Simulation summary

Q: What does HSE06 on r²SCAN+rVV10 geometries give for wurtzite GaN with Zn on 8.33% of the cation sites and Sn on 8.33% of the cation sites (stress-free, one quasi-random Ga40Zn4Sn4N48 cell, uniform polarization reversal through the layered hexagonal structure) (remark: not checked against measurements)?
A: The ferroelectric switching energy barrier is 423.9 meV per formula unit.

Q: What does r2SCAN give for an O atom (bonded to 3 In and 1 Zn; 3.18 Å from the defect) at an O vacancy (charge +2; the missing O was bonded to 3 In and 1 Zn; nearest metals Zn at 2.0 Å, In at 2.4 Å, In at 2.5 Å, In at 2.6 Å and In at 3.3 Å) in amorphous indium zinc oxide with an atomic In:Zn ratio of 2:1 (remark: such values missed their lab check; a learned potential made the glass; the sign means little, as η is near 1)?
A: The ¹⁷O NMR quadrupolar coupling parameter C_Q is 3.06 MHz and the quadrupole asymmetry parameter η is 0.90.

Task: estimate the rev-vdW-DF2//r²SCAN+rVV10 result for HCOOH on the hydroxylated (001) facet of monoclinic-phase HfO2 bearing 7.6 bridging OH nm⁻² (coverage 0.95 per nm², reacted: split into CHO2 (on Hf) and H (on O), 1 O-H bond opened) (remark: not checked against measurements; other products may be lower).
Answer: reactive adsorption energy relative to the gas-phase molecule (negative = exothermic) -1.42 eV

Q: What does RPBE give for diffusion of the interstitial O along the coincidence interface of C54 TiSi2(001) with bcc Ta(110) (matched at 6:15 surface cells, rotated by 10.7°, Ta strained by 1.6% and 0.2%, with a the shortest axis and c the longest) (remark: the same calculation in r2SCAN missed its lab check; an idealized interface; the defect probably lies lower away from the interface)?
A: The segregation energy of the defect from the TiSi2 lattice interior (negative = trapped at the boundary) is -2.55 eV.

Task: estimate the r²SCAN+rVV10 result for the reaction Hf* + 4 F* + 2 HNMe2(g) → HfF2(NMe2)2(g) + 2 HF(g) at the added Hf atom (originally bonded to 6 F) on HfF4(100) carrying one additional HfF4 formula unit (1.52 nm² slab cell) (remark: this method missed its lab check on which materials etch).
Answer: net reaction energy per atom removed 4.37 eV

Task: estimate the harmonic transition-state theory on optB88-vdW//rev-vdW-DF2 result for the reaction Co(tmeda)Cl2* + SiCl3* → Co(tmeda)Cl* + SiCl4* on Si-terminated CoSi2(111) (tmeda: tetramethylethylenediamine) (remark: the same calculation in rev-vdW-DF2 missed its lab check on barriers; close to its periodic image, so may depend on the cell's size; further bonds break past the saddle).
Answer: log10 k_fwd (s⁻¹ per site, unit coverages) at 200 °C 7.3, log10 k_fwd (s⁻¹ per site, unit coverages) at 300 °C 8.2 and log10 k_fwd (s⁻¹ per site, unit coverages) at 400 °C 8.8

Task: estimate the ωB97M-V//ωB97X-D3(BJ) result for the reactant complex of the gas-phase reaction Ru(C2H5)Cp(CO)2 + Si(NH2)(OSiH3)3 → Ru(NH2)Cp(CO)2 + Si(OSiH3)3(CH2CH3) (singlet; second reactant: a molecular model of an amino group on oxide; surface modeled: silicon oxynitride) (remark: not checked against measurements).
Answer: H_rel (298 K, separated reactants as zero) -27.2 kJ/mol

Task: estimate the ωB97M-V//r²SCAN+rVV10 result for the ligand transfer F* + AlCl3 → Cl* + AlFCl2, which hands Cl to a top Hf atom (originally bonded to 6 F) on (100)-oriented HfF4 surface (1.52 nm² slab cell) (remark: r2SCAN+rVV10 missed its lab check on barriers).
Answer: activation energy E_a, referenced to the adsorbed state 0.34 eV, apparent activation barrier relative to the separated reactants -1.45 eV and reverse barrier from the adsorbed products 0.55 eV

Task: estimate the r²SCAN with semicore states result for an O atom (bonded to 1 Ga and 2 Zn at 1.80 to 1.95 Å) in amorphous gallium zinc oxide with an atomic Ga:Zn ratio of 1:2 (quenched structure 7, no defects) (remark: such values missed their lab check; a learned potential made the glass).
Answer: ¹⁷O NMR quadrupolar coupling parameter C_Q 4.97 MHz

Q: What does r²SCAN+rVV10 give for adsorbed SiH2Cl2 on bare Au(111) (not dissociated, surface concentration 0.86E14 cm-2) (remark: the real surface's reconstruction is left out)?
A: The net charge of the adsorbed species by Bader partitioning is 0.02 e and the change in work function on adsorption (ΔΦ) is -0.40 eV.

Task: estimate the rev-vdW-DF2 result for CH adsorbed on Ir(211) precovered with 5.5 O per nm² (1.09 nm² cell).
Answer: net charge of the adsorbed species by Bader analysis -0.26 e, ΔΦ_ads 0.18 eV and ω_max of the adsorbate (harmonic) 3012 cm-1

Q: What does RPBE on r²SCAN geometries give for Rh_Nb in Nb2N (niobium nitride) (P-31m) (chemical potentials bounded by the elemental phases or spontaneous vacancy formation, competing compounds not considered) (remark: not checked against measurements)?
A: The heat of solution of bulk rhodium at the Nb-rich limit is 2.01 eV and the heat of solution of bulk rhodium at the N-rich limit is 0.79 eV.

Task: estimate the PBEsol result for rock salt AlN with Y on 16.7% of the cation sites (stress-free, one quasi-random Al40Y8N48 cell) (remark: the same calculation in r2SCAN+rVV10 missed its lab check).
Answer: energy difference from the wurtzite phase, E − E_wurtzite 313.7 meV per formula unit

Q: What does HSE06 ΔSCF give for an Al atom (bonded to 1 H at 1.65 Å and 3 O at 1.71 to 1.74 Å; bonded to the added H; 2.3 Å into the amorphous Al2O3 from the interface) at an O vacancy with added 2 H (charge +2; 3.0 Å into the amorphous Al2O3 from the interface) in a stack of amorphous Al2O3 on amorphous SiO2 (remark: atoms' shifts narrowly missed their lab check; one small model of the interface; the frozen core made Al's shifts 12% off in test molecules)?
A: The Al 2p core-level shift (CLS) referenced to the same atom in the defect-free cell is 1.19 eV.

Q: What does optB88-vdW//rev-vdW-DF2 give for the reaction NH3* + O* → NH2* + OH* on Si-terminated HfSi(210) (axes b < c < a) (remark: not checked against measurements)?
A: The reaction energy with each species adsorbed separately is 0.94 eV.

Q: What does HSE06 give for H interstitial near the SiO2–Ge(001) interface (d = 2.4 Å from interface 2 into a-SiO2, bonding: 1 O (q = +1), 1 H (q = -1)) (remark: one site in one model; the defect moves or rebonds away from this site; its depth differs with its charge; this method missed its lab check; includes rebonding)?
A: The offset ΔQ of the potential energy minima in the configuration coordinate diagram, +1/-1 is 9.1 amu^½ Å.